Calculated properties

1. manganese iron aluminum sulfide (Mn2Fe4AlS8) (Amm2): r2SCAN (remark: the magnetic order is undecided) largest atomic moment 4.07 μB, magnetisation 0.34 T, size of the spin polarisation at Fermi level 100 %, lead of parallel spins over the best other order -269 meV per magnetic atom
2. cerium aluminum carbide (CeAl3C3) (P63/mmc): r2SCAN largest atomic moment 0.53 μB, magnetisation 0.09 T, size of the spin polarisation at Fermi level 17 %, lead of parallel spins over the best other order 0.0 meV per magnetic atom
3. strontium technetium oxide (Sr3Tc2O7) (I4/mmm): r2SCAN+rVV10 largest atomic moment 1.46 μB, magnetisation 0.00 T, lead of parallel spins over the best other order -376 meV per magnetic atom
4. ScWO4 (C2/m): r2SCANh largest atomic moment 0.29 μB, magnetisation 0.00 T
5. ZrFeH3 (Cmcm): r2SCAN largest atomic moment 1.23 μB, magnetisation 0.00 T, size of the spin polarisation at Fermi level 0.0 %, lead of parallel spins over the best other order -40 meV per magnetic atom
6. magnesium iron bromide (MgFeBr4) (R-3m): r2SCAN+rVV10 largest atomic moment 3.55 μB, magnetisation 0.00 T
7. actinium manganese germanide (AcMnGe) (Pnma): r2SCAN largest atomic moment 3.96 μB, magnetisation 0.00 T, size of the spin polarisation at Fermi level 0.0 %, lead of parallel spins over the best other order -89 meV per magnetic atom
8. Yb2O3 (Pmma): r2SCAN+rVV10 largest atomic moment 0.91 μB, magnetisation 0.00 T, lead of parallel spins over the best other order -2 meV per magnetic atom; vs expt.: Yb2O3 (Ia-3): ordered moment = 1.05 μB (for Yb, 1.25 K, site I)
9. scandium cobalt silicide (Sc3Co2Si3) (Cmcm): r2SCAN (remark: the magnetic order is undecided) largest atomic moment 0.85 μB, magnetisation 0.00 T, size of the spin polarisation at Fermi level 0.0 %, lead of parallel spins over the best other order -4 meV per magnetic atom
10. Mn2Ni3Sb2 (I-42d): r2SCAN largest atomic moment 3.87 μB, magnetisation 0.91 T, size of the spin polarisation at Fermi level 2 %, lead of parallel spins over the best other order 54 meV per magnetic atom
11. MgNiP2S6 (C2/m): r2SCAN+rVV10 largest atomic moment 1.41 μB, magnetisation 0.00 T, lead of parallel spins over the best other order -48 meV per magnetic atom
12. Gd-Zn-Sn compound GdZnSn2 (P4/nmm): r2SCAN largest atomic moment 7.14 μB, magnetisation 0.00 T, size of the spin polarisation at Fermi level 0.0 %, lead of parallel spins over the best other order -9 meV per magnetic atom
13. rubidium manganese fluoride (RbMnF5) (P4/mmm): r2SCAN+U largest atomic moment 2.44 μB, magnetisation 0.00 T, lead of parallel spins over the best other order -8 meV per magnetic atom
14. thallium molybdenum chloride (Tl3MoCl5) (C2): r2SCAN largest atomic moment 0.85 μB, magnetisation 0.00 T, lead of parallel spins over the best other order -50 meV per magnetic atom
15. iron hafnium oxide (FeHfO3) (Pnma): r2SCAN+U largest atomic moment 3.37 μB, magnetisation 0.00 T, lead of parallel spins over the best other order -12 meV per magnetic atom
16. LaCrO4 (P21/c): r2SCAN largest atomic moment 0.75 μB, magnetisation 0.14 T, lead of parallel spins over the best other order 2 meV per magnetic atom
17. Gd-Bi compound GdBi2 (C2/m): r2SCAN largest atomic moment 7.15 μB, magnetisation 0.00 T, size of the spin polarisation at Fermi level 0.0 %, lead of parallel spins over the best other order -17 meV per magnetic atom
18. manganese chromium technetium oxide (Mn2CrTcO6) (P1): r2SCAN+U (remark: the magnetic order is undecided) largest atomic moment 4.03 μB, magnetisation 0.99 T, lead of parallel spins over the best other order -70.3 meV per magnetic atom
19. rubidium chromium hydride (RbCrH4) (P-62m): r2SCAN largest atomic moment 2.13 μB, magnetisation 0.00 T, lead of parallel spins over the best other order -92 meV per magnetic atom
20. cesium iron tungsten oxide (Cs3Fe2W9O30) (Cm): r2SCAN+U (remark: the magnetic order is undecided) largest atomic moment 3.91 μB, magnetisation 0.12 T, lead of parallel spins over the best other order -4 meV per magnetic atom
21. Ba6Co5NbO17 (R3m): r2SCAN+U (remark: the magnetic order is undecided) largest atomic moment 2.88 μB, magnetisation 0.29 T, lead of parallel spins over the best other order 0.0 meV per magnetic atom
22. Nb2CoB2H (P4/mbm): r2SCAN largest atomic moment 1.00 μB, magnetisation 0.00 T, size of the spin polarisation at Fermi level 0.0 %, lead of parallel spins over the best other order -2 meV per magnetic atom
23. sodium lanthanum technetium oxide (NaLaTc2O6) (R32): HSE06 largest atomic moment 1.59 μB, magnetisation 0.00 T, lead of parallel spins over the best other order -271 meV per magnetic atom
24. potassium vanadium oxide (KV2O5) (Cmme): r2SCAN+U largest atomic moment 0.68 μB, magnetisation 0.00 T, lead of parallel spins over the best other order -3 meV per magnetic atom